Ba2PaOsO8 (P-1) / r²SCAN shifted to the HSE06 gap / RI (long-wavelength limit): 2.12 / clamped-ion dielectric permittivity ε(∞): 4.51 / refractive index at a wavelength of 589 nm: 3.56 / static electronic birefringence: 0.384 / 589 nm birefringence: 3.347 / direct optical absorption onset E_onset at 1 μm⁻¹: 1.96 eV